Simulation summary

[r2SCAN meta-GGA] cubic Pb₂AlNbO₆ in Fm3̄m, #225, (110) face: surface energy = 0.90 J/m2
[phonons alone in r²SCAN, at 300 K] ReRh in Pmma: mean free path of electrons at 300 K in r2SCAN = 12.5 nm
[HSE06 hybrid DFT] rhombohedral La₇Mn₇TaO₂₄ in R3, #146: calculated band gap = 1.14 eV
[HSE06, as a correction to r²SCAN+rVV10] hexagonal cadmium hydroxide fluoride in P6₃mc, #186, (101̄0) face, atoms: as cut: ionisation energy by HSE06 = 8.86 eV, electron affinity by HSE06 = 4.97 eV